First-principles data

| Formula | Functional | Remark | Result |
|---|---|---|---|
| C adatom on free-standing monolayer black phosphorus | r2SCAN+rVV10 | the same atoms are lower as another defect; not checked against measurements | formation energy when neutral (from graphite) 3.05 eV |
| Bi substitutional at the Se site of freestanding single-layer 1T-PtSe2 | HSE | a hybrid suits the metal reservoir poorly; a lower bound, as the guest's own compounds aren't counted; not checked against measurements | E^f[D^0] at the Pt-rich limit, with solid Bi as the Bi reservoir 0.51 eV; E^f[D^0] at the Se-rich limit, with solid Bi as the Bi reservoir 1.28 eV |
| free-standing hexagonal BN monolayer with one B atom replaced by Ge | rev-vdW-DF2 | depends on the cell's size; not checked against measurements | formation energy when neutral (from diamond-structure Ge and α-B) 4.71 eV |
| Mo_S in free-standing monolayer 2H-MoS2 under 2% biaxial compressive strain | r2SCAN+rVV10 | not checked against measurements | formation energy in the neutral charge state (chemical potentials from bcc Mo and α-S) 5.06 eV; defect formation energy in the neutral charge state, Mo-rich limit 3.69 eV; defect formation energy in the neutral charge state, S-rich limit 7.79 eV |
| Fe substituting for Se in free-standing monolayer 2H-WSe2 | rev-vdW-DF2 | a lower bound, as the guest's own compounds aren't counted; not checked against measurements | formation energy of the neutral defect under W-rich conditions, with μ_Fe referenced to bcc Fe 3.36 eV; formation energy of the neutral defect under Se-rich conditions, with μ_Fe referenced to bcc Fe 4.10 eV |
| Ga on Se's site in free-standing monolayer GaSe | r2SCAN+rVV10 | not checked against measurements | formation enthalpy of the neutral defect relative to solid Ga and solid Se 3.38 eV; defect formation energy in the neutral charge state, Ga-rich limit 2.12 eV; defect formation energy in the neutral charge state, Se-rich limit 4.64 eV |
| Mo-site Si in free-standing MoSi2N4 single layer | HSE | not checked against measurements | formation energy when neutral (from diamond-structure Si and bcc Mo) 4.36 eV |
| Ru substituting for W in free-standing monolayer 2H-WS2 | r2SCAN+rVV10 | not checked against measurements | uncharged-defect formation energy (μ_Ru from hcp Ru, μ_W from bcc W) 2.91 eV |
| Ga-site Al in free-standing GaS single layer | rev-vdW-DF2 | not checked against measurements | formation energy when neutral (from fcc Al and solid Ga) -0.64 eV |
| Sb on Se's site in free-standing monolayer 2H-MoSe2 | rev-vdW-DF2 | not checked against measurements | formation enthalpy of the neutral defect relative to solid Sb and solid Se 2.01 eV |
| Ti substituting for Mo in free-standing monolayer 2H-MoTe2 | r2SCAN+rVV10 | a lower bound, as the guest's own compounds aren't counted; not checked against measurements | E_f(q = 0), Mo-rich, μ_Ti = μ(hcp Ti) -0.64 eV; E_f(q = 0), Te-rich, μ_Ti = μ(hcp Ti) -1.30 eV |
| Ti adatom, Se side, on free-standing monolayer Janus 2H-MoSSe | HSE | the same atoms are lower as another defect; not checked against measurements | E_form of the neutral defect relative to bulk hcp Ti 2.90 eV |
| a vacancy of W in free-standing monolayer 2H-WTe2 | HSE | not checked against measurements | E_form (neutral, bcc W reference) 3.70 eV; defect formation energy in the neutral charge state, W-rich limit 3.70 eV; defect formation energy in the neutral charge state, Te-rich limit 3.31 eV |
| C substitutional at the Se site of freestanding single-layer 1T-HfSe2 | r2SCAN+rVV10 | depends on the cell's size; a carrier spreads over the cell; not checked against measurements | formation energy when neutral (from graphite and solid Se) 4.47 eV |
| P replacing one S atom in isolated 1L pentagonal PdS2 | rev-vdW-DF2 | not checked against measurements | formation energy when neutral (from black P and α-S) 0.56 eV |
| single Bi adatom on a freestanding 1T-SnSe2 monolayer | rev-vdW-DF2 | depends on the cell's size; not checked against measurements | neutral defect formation energy relative to bulk Bi 0.29 eV |
| in-layer N interstitial in free-standing WSi2N4 monolayer | r2SCAN+rVV10 | the same atoms are lower as another defect; not checked against measurements | E_form (neutral, from N2 gas) 6.09 eV |
| NH on S's site in free-standing monolayer 1T-HfS2 | rev-vdW-DF2 | not checked against measurements | formation energy when neutral (from N2 gas, H2 gas and α-S) 0.04 eV |
| Ta on Zr's site beside an adatom of H in free-standing monolayer 1T-ZrS2 | r2SCAN+rVV10 | a lower bound, as the guest's own compounds aren't counted; not checked against measurements | neutral-state formation energy ΔHf (Zr-rich limit, Ta in equilibrium with bcc Ta and H with H2 gas) 2.91 eV; neutral-state formation energy ΔHf (S-rich limit, Ta in equilibrium with bcc Ta and H with H2 gas) -2.28 eV |
| Sb_Sn substitutional impurity in free-standing monolayer SnS with a puckered honeycomb lattice | HSE | not checked against measurements | formation enthalpy of the neutral defect relative to solid Sb and α-Sn 1.42 eV |
| Bi adatom on free-standing penta-PdSe2 monolayer | HSE | a hybrid suits the metal reservoir poorly; not checked against measurements | neutral defect formation energy relative to bulk Bi 1.10 eV |
| Se-site B in free-standing InSe single layer | rev-vdW-DF2 | a lower bound, as the guest's own compounds aren't counted; not checked against measurements | neutral-state formation energy at In-rich chemical potentials, with alpha-phase boron as the B source 3.37 eV; neutral-state formation energy at Se-rich chemical potentials, with alpha-phase boron as the B source 4.26 eV |
| H on S's site in free-standing monolayer 1T-SnS2 | rev-vdW-DF2 | a lower bound, as the guest's own compounds aren't counted; not checked against measurements | E_form of the neutral defect, Sn-rich, H reference: H2 gas 1.31 eV; E_form of the neutral defect, S-rich, H reference: H2 gas 1.86 eV |
| O-site N in free-standing BiOCl single layer | r2SCAN+rVV10 | not checked against measurements | formation energy when neutral (from N2 gas and O2 gas) 4.99 eV |